## GeSiO4 (Cmmm), +1% biaxial strain in the (100) plane, other dimensions held
PBE results
elastic strain energy: 3.242 meV per atom
average of the two in-plane principal stresses (tension taken as positive): 6.322 GPa

## InAlPAs (P3m1), under uniaxial strain of +4.5% in the [11-20] direction
PBE results
elastic strain energy: 12.93 meV per atom
uniaxial stress (tension positive): 3.634 GPa

## MoTe2, sheet, +4.8% uniaxial strain along a shortest lattice vector
LDA results
elastic strain energy: 19.00 meV per atom
uniaxial membrane stress (negative in compression): 3.382 N/m

## Ge2Bi2Te5 (Cm), +1.6% biaxial strain parallel to (001)
LDA results
elastic strain energy: 4.663 meV per atom
average of the two in-plane principal stresses (tension taken as positive): 1.464 GPa

## In2Al4PAs5 (P3m1), applied [1-100]–[11-20] shear of +3.6%
PET-OMat-S (machine-learned potential) results
elastic strain energy: 1.850 meV per atom
τ_shear: 0.804 GPa

## Ge5Si (Imm2), under uniaxial strain of -1% in the [100] direction
Tersoff (force field) results
elastic strain energy: 1.000 meV per atom
uniaxial stress (tension positive): -1.441 GPa

## MnO (R-3m), +2% uniaxial strain along [11-20], other dimensions held
rigid-ion Morse (force field) results
remark: doubtful
elastic strain energy: 3.010 meV per atom
uniaxial stress (tension positive): 4.311 GPa

## aluminum nitride, under uniaxial strain of -0.5% in the [0001] direction
MEAM (force field) results
elastic strain energy: 0.198 meV per atom
uniaxial stress (tension positive): -1.196 GPa

## BiSb3Te6 (R3m), under uniaxial strain of +0.5% in the [1-100] direction
SevenNet-l3i5+D3(BJ) (machine-learned potential) results
elastic strain energy: 0.087 meV per atom
uniaxial stress (tension positive): 0.171 GPa

## Hf3Zr2N5 (C2/m), under uniaxial strain of -1.6% in the [001] direction
optB88-vdW results
remark: doubtful: it includes the strain energy of another functional's geometry
elastic strain energy: 6.185 meV per atom

## FeB-type hafnium monosilicide, applied [010]–[100] shear of +1.5%
PET-OMAD-S (machine-learned potential) results
elastic strain energy: 1.565 meV per atom
τ_shear: 2.019 GPa

## Rb6AuCuO2 (P-6m2), +3.6% biaxial strain parallel to (0001), zero out-of-plane strain
PBEsol results
elastic strain energy: 4.468 meV per atom
average of the two in-plane principal stresses (tension taken as positive): 0.593 GPa

## Ba2CaTi3O9 (Cmmm), +3.6% shear strain between [001] and [100]
PBEsol results
elastic strain energy: 5.612 meV per atom
τ_shear: 4.126 GPa

## Sc2In2GaN5 (R3m), +1% biaxial strain parallel to (0001), zero out-of-plane strain
MACE-MPA-0 (machine-learned potential) results
elastic strain energy: 3.177 meV per atom
average of the two in-plane principal stresses (tension taken as positive): 4.212 GPa

## Sc3InN4 (I4/mmm), +2% biaxial strain parallel to (001), zero out-of-plane strain
PBEsol results
remark: doubtful
elastic strain energy: 12.86 meV per atom

## titanium monosilicide (Cmmm), under uniaxial strain of -3.6% in the [001] direction
MACE-MPA-0 (machine-learned potential) results
elastic strain energy: 7.664 meV per atom
uniaxial stress (tension positive): -4.620 GPa